Calculated properties

r2SCAN run on interface-adjacent O vacancy for o-Hf0.5Zr0.5O2(100) on a-Al2O3, 0.1 Å into the orthorhombic Hf0.5Zr0.5O2 from interface 2, at a site bonded to 1 Al + 1 Hf + 1 Zr (remark: one site in one model; a metastable level in HSE06; the same calculation in HSE06 missed its lab check) finished: trap level Et(+2/+1) referenced to EV of orthorhombic Hf0.5Zr0.5O2 = 3.77 eV, trap level Et(+1/0) referenced to EV of orthorhombic Hf0.5Zr0.5O2 = 3.22 eV
TASK run on interface-adjacent O vacancy for o-Hf0.5Zr0.5O2(100) on a-SiO2, 0.7 Å into the orthorhombic Hf0.5Zr0.5O2 from interface 1 (remark: one site in one model; a metastable level in HSE06; the defect moves or rebonds away from this site; the same calculation in HSE06 missed its lab check) finished: trap level Et(+2/+1) referenced to EV of orthorhombic Hf0.5Zr0.5O2 = 4.44 eV